Calculated properties

rubidium potassium cobalt hydride Rb$_{2}$KCoH$_{6}$ (Fm-3m), (110) slab, 5.9 Å film by HSE06 → calculated smallest direct gap 2.828 eV
Ga$_{2}$Se$_{3}$S$_{2}$ (Cm) by r2SCAN (remark: doubtful) → electron effective mass 0.31 electron masses